First-principles data

gas-phase reaction W(iPr)F5 → WF5 + iPr by ωB97M(2)//PBE0-D3(BJ) -> ΔH_diss(298 K) of the bond 193.2 kJ mol⁻¹
gas-phase reaction SnCl3(OMe) → SnCl3 + OMe by PBE0-D3(BJ) (remark: not checked against measurements) -> ΔH_diss(298 K) of the bond 275.8 kJ mol⁻¹, entropy of reaction at 298 K and 1 bar 164 J/(mol K)
gas-phase reaction BiCl2(NH2) → BiCl2 + NH2 by ωB97M-V//PBE0-D3(BJ) (remark: not checked against measurements) -> ΔH_diss(298 K) of the bond 232.2 kJ mol⁻¹, Gibbs free energy change of the reaction at 298 K and 1 bar 188 kJ mol⁻¹, Gibbs free energy change of the reaction at 500 K and 1 bar 157 kJ mol⁻¹, Gibbs free energy change of the reaction at 700 K and 1 bar 127 kJ mol⁻¹
gas-phase reaction PdCl2(PMe3)2 → PdCl(PMe3)2 + Cl by ωB97M(2)//PBE0-D3(BJ) (remark: not checked against measurements) -> ΔH_diss(298 K) of the bond 368.3 kJ mol⁻¹
gas-phase reaction BCl2I → BClI + Cl by ωB97M-V//PBE0-D3(BJ) (remark: not checked against measurements) -> ΔH_diss(298 K) of the bond 496.6 kJ mol⁻¹, Gibbs free energy change of the reaction at 298 K and 1 bar 454 kJ mol⁻¹, Gibbs free energy change of the reaction at 500 K and 1 bar 425 kJ mol⁻¹, Gibbs free energy change of the reaction at 700 K and 1 bar 396 kJ mol⁻¹
gas-phase reaction InF3(NCMe) → InF3 + MeCN, NCMe: acetonitrile by CCSD(T)//PBE0-D3(BJ) -> ΔH_diss(298 K) of the bond 107.5 kJ mol⁻¹
gas-phase reaction NbCl4(NMe2) → NbCl4 + NMe2 by CCSD(T)//PBE0-D3(BJ) (remark: not checked against measurements) -> ΔH_diss(298 K) of the bond 254.6 kJ mol⁻¹
gas-phase reaction ReCp(CO)2(PF3) → ReCp(CO)(PF3) + CO by r²SCAN-D4//PBE0-D3(BJ) (remark: not checked against measurements) -> ΔH_diss(298 K) of the bond 317.5 kJ mol⁻¹